Calculated properties

## Y8Ti4Sn3SiO28 (P2/m)
r2SCANh results
calculated band gap: 4.35 eV

## CdSiP₂ chalcopyrite
r2SCAN, under hydrostatic pressure results
hydrostatic bulk modulus: 83 GPa